Calculated properties

## CaZn (space group Cmcm), neutral $\mathrm{H_{i}}$, 24-atom cell
HSE06 results
D(E) averaged from about 0.4 eV below to about 0.4 eV above E$_F$: 0.583 states/eV per atom

## Sn$_2$GeSi (space group I$\bar{4}$2d), (110) surface plane, 4.3 Å film, hydrogen-capped
PBEsol+D3(BJ) results
calculated minimum vertical band gap: 1.901 eV